Simulation summary

* Co3Al2 (P4/mmm), +1% biaxial strain in the (001) plane: SevenNet-0 (machine-learned potential) volume 12 Å³/atom
* SnH2Br2 (C2/c): r2SCAN+D3(BJ) volume 23 Å³/atom
* FeCo9Pd2 (P3m1): HSE03 density of states within about 0.4 eV of the Fermi level 0.377 states/eV per atom, spin polarisation near the Fermi level -38.32 %, largest spin moment on one atom 3.254 μB
* MoCoPt2 (P4/mmm): GGA-PBEsol energy of formation -0.1 eV/atom
* Ac2SeH4 (R-3m), on the lattice of Ac2SH4: GGA-PBEsol bulk modulus 80 GPa
* Cu3SbTe4 (I-42m), +1% biaxial strain in the (001) plane: GGA-PBEsol density of states within about 0.2 eV of the Fermi level 0.368 states/eV per atom, energy relative to the unstrained cell 0.974 meV/atom, mean in-plane stress, positive in tension 0.601 GPa
* ThBi (Pm-3m): optB86b-vdW energy of formation -0.6 eV/atom
* CsY2TlTe4 (P-6m2), +1.2% biaxial strain in the (0001) plane: AM05 calculated smallest direct gap 1.874 eV